First-principles data

formula; symmetry; functional; remark; result; observed
P-3m1 HfTe2(0001) on R-3m SrCN2(01-12); -; r2SCAN+rVV10 with HSE06 band edges; this method failed a lab check: a barrier's change between two metals on one substrate; "φBn 3.77 eV; φBp 0.641 eV"; -
F-43m ScPtSb(100) on I-43m Ca4Al6O13(100); -; r2SCAN+rVV10; -; "work of separation W_sep 1.22 J m⁻²; smallest cross-interface atomic separation 1.97 Å; interface dipole potential 1.74 eV"; -
cubic GeTe(110) on tetragonal BaTiO3(100), lattice match 4; -; r2SCAN+rVV10; -; "work of separation W_sep 0.803 J m⁻²; smallest cross-interface atomic separation 1.89 Å; interface dipole potential 0.193 eV"; -
cubic Al(110) on tetragonal CsN3(100); -; r2SCAN+rVV10; this method failed a lab check: work of separation; work of separation W_sep 0.436 J m⁻²; -
F-43m ZnTe(110) on Fm-3m CaO(100), fit 2; -; r2SCAN+rVV10; -; "work of separation W_sep 0.339 J m⁻²; smallest cross-interface atomic separation 1.93 Å; interface dipole potential 1.21 eV"; -
TiSi2(001) [Fddd] on hexagonal Nb4AlC3(0001); -; r2SCAN+rVV10; -; "work of separation W_sep 4.35 J m⁻²; smallest cross-interface atomic separation 2.55 Å; work function of TiSi2 minus that of Nb4AlC3 -1.02 eV"; -
hexagonal YSi2(11-20) on hexagonal InN(10-10); -; r2SCAN+rVV10; -; "smallest cross-interface atomic separation 1.76 Å; interface dipole potential -0.781 eV"; -
tetragonal V3B2(100) on cubic Cu(110), lattice match 2; -; r2SCAN+rVV10; -; "work of separation W_sep 4.17 J m⁻²; smallest cross-interface atomic separation 2.00 Å; work function of V3B2 minus that of Cu -0.865 eV"; -
Ba3Hf2O7; I4/mmm; DFT-r2SCAN; -; "density 7.70 g/cm^3; decomposition energy (negative if stable) -1 meV per atom; cohesive energy per atom 6.75 eV per atom"; -
hexagonal AgCoO2(10-14) on orthorhombic RuAs2(010), lattice match 3; -; r2SCAN+rVV10; -; "work of separation W_sep 1.94 J m⁻²; smallest cross-interface atomic separation 2.05 Å; interface dipole potential 0.697 eV"; -
cubic ZrW2(110) on cubic TiN(100); -; r2SCAN+rVV10; -; "work of separation W_sep 3.00 J m⁻²; smallest cross-interface atomic separation 2.09 Å; work function of ZrW2 minus that of TiN 1.30 eV"; -
orthorhombic LaScO3(001) on cubic PbS(110); -; r2SCAN+rVV10; -; "work of separation W_sep 1.08 J m⁻²; smallest cross-interface atomic separation 2.29 Å; interface dipole potential -0.426 eV"; -
AsBa2MgP; #36; DFT-r2SCAN; -; calculated direct gap Eg^dir 1.54 eV; -
Fm-3m Pt(110) on Pnma SrTa2O6(100); -; r2SCAN+rVV10; -; "smallest cross-interface atomic separation 2.00 Å; interface dipole potential 0.877 eV"; -
AlSb–InP heterointerface, coherently strained to (001)-oriented InAs0.6875P0.3125; -; HSE06 + SOC; -; "conduction-band offset (InP minus AlSb) -0.811 eV; valence-band offset (AlSb minus InP) 0.622 eV; calculated Eg(AlSb) 1.32 eV; calculated Eg(InP) 1.13 eV"; -
cubic ZnCr2O4(100)/cubic GaAs(100) heterostructure; -; r2SCAN+rVV10 with HSE06 band edges; -; "valence-band offset (ZnCr2O4 minus GaAs) -2.34 eV; conduction-band offset (ZnCr2O4 minus GaAs) 0.606 eV"; -
R-3c AlF3(10-14) on Fd-3m Ge(110); -; r2SCAN+rVV10; -; "work of separation W_sep 0.607 J m⁻²; smallest cross-interface atomic separation 2.10 Å; interface dipole potential 2.15 eV"; -
tetragonal ThOS(001) on cubic Ge(110), lattice match 2; -; r2SCAN+rVV10; -; "work of separation W_sep 0.670 J m⁻²; smallest cross-interface atomic separation 2.44 Å; interface dipole potential 0.341 eV"; -
monoclinic B4C(010)/rhombohedral Zn2SiO4(11-20) heterostructure; -; r2SCAN+rVV10 with HSE06 band edges; -; "valence-band offset (B4C minus Zn2SiO4) 1.94 eV; conduction-band offset (B4C minus Zn2SiO4) 0.871 eV"; -
trigonal La2O3(0001)/monoclinic Lu2SiO5(10-1) heterostructure; -; r2SCAN+rVV10 with HSE06 band edges; -; "valence-band offset (La2O3 minus Lu2SiO5) 0.834 eV; conduction-band offset (La2O3 minus Lu2SiO5) -0.409 eV"; -
rhombohedral ZnPdF6(01-12) on tetragonal CuInSe2(101); -; r2SCAN+rVV10; -; "work of separation W_sep 0.605 J m⁻²; smallest cross-interface atomic separation 1.95 Å; interface dipole potential 2.56 eV"; -
hexagonal MoTe2(0001)/tetragonal LiOH(001) heterostructure; -; r2SCAN+rVV10 with HSE06 band edges; -; "valence-band offset (MoTe2 minus LiOH) 1.26 eV; conduction-band offset (MoTe2 minus LiOH) -3.71 eV"; -
hexagonal MoS2(0001)/cubic HfO2(111) heterostructure; -; r2SCAN+rVV10 with HSE06 band edges; -; "valence-band offset (MoS2 minus HfO2) 2.23 eV; conduction-band offset (MoS2 minus HfO2) -1.76 eV"; the interface of HfO2 with MoS2: conduction band offset = 1.52 eV (HfO2's edge is the higher, monolayer MoS2)
cubic InAs(110)/orthorhombic Sr3GeO(100) heterostructure; -; r2SCAN+rVV10 with HSE06 band edges; -; "valence-band offset (InAs minus Sr3GeO) -0.251 eV; conduction-band offset (InAs minus Sr3GeO) -0.618 eV"; -